DFT results

amorphous In-Ga-Zn-O (In:Ga:Zn = 3:2:1), O atom (bonded to 1 In and 2 Ga; 2.93 Å from the defect) at interstitial H (charge +1; as a hydroxyl; nearest metals Ga at 2.5 Å, In at 2.6 Å, In at 2.8 Å, In at 3.1 Å and In at 3.3 Å) by DFT (r2SCAN) (remark: not checked against measurements; a learned potential made the glass; without the cell's charged background, about 0.2 eV higher per unit of positive charge; with the core hole its sign may differ) => initial-state O 1s binding-energy shift (relative to its element's mean in the defect-free film) -0.33 eV, initial-state O 1s binding-energy shift (relative to the same atom without the defect) 0.09 eV